With DFT (r2SCAN), we obtain for La2Pd3Si3 (space group Pmmn) a shear elastic modulus of 43.9 GPa, a tensile modulus of 117 GPa, a Poisson ratio (ν) of 0.33, a density of 7.14 g/cc, a B of 114 GPa and a universal anisotropic index of 0.06.